Simulation summary

Compound & Space group & Case & Method & Remark & Smallest-magnitude principal value of the HFC tensor A(¹³⁹La) [MHz] & Principal ¹³⁹La hyperfine coupling of second-largest magnitude [MHz] & ¹³⁹La A-tensor principal component (largest in magnitude) [MHz] \\
\hline
hexagonal La2O3 & P-3m1 & Zr on La's site next to interstitial O, charge +2, spin 1/2, about C1 symmetry, nucleus: La with 7 O at 2.34 to 2.74 Å, 4.76 Å from the atom with the most spin & hybrid DFT (HSE06) & the isotropic part lacks core polarization & 7.02 & 7.15 & 17.7 \\
HfZrO4 & Pc & La on Hf's site next to W on Hf's site, polar orthorhombic phase, Hf and Zr in alternate (001) planes, charge -1, spin 1, about C1 symmetry, nucleus: La with 8 O at 2.23 to 2.92 Å, part of the defect, 3.68 Å from the atom with the most spin & hybrid DFT (HSE06) & hardly checked against measurements for such a metal; the isotropic part lacks core polarization & 0.18 & 1.06 & 2.42 \\